DFT results

HSE12s gives In substituting for Pd in TiPd2 (I4/mmm) (1 in 18) a density of states within about 0.4 eV of the Fermi energy of 0.379 states/eV per atom. DFT-r2SCAN predicts that monoclinic Hf2Nb2CN2 (#5) has a density of states within about 0.4 eV of the Fermi energy of 0.396 states/eV per atom. DFT-r2SCAN predicts that cubic Zn3PbSe4 (#221) has a density of states within about 0.4 eV of the Fermi energy of 0.157 states/eV per atom, a Voigt–Reuss–Hill shear modulus of 33.94 GPa, an E_Hill of 87.22 GPa, a polycrystalline Poisson's ratio ν (Hill average) of 0.285, a vL (polycrystal) of 4.043 km s⁻¹ and a transverse sound velocity vt of the polycrystalline aggregate of 2.217 km s⁻¹. vdW-DF predicts that magnesium-site calcium (next to 10 Mg and 2 Ni) in hexagonal Mg5Ni (#189) (1 out of 30) has a density of states within about 0.4 eV of the Fermi energy of 0.444 states/eV per atom.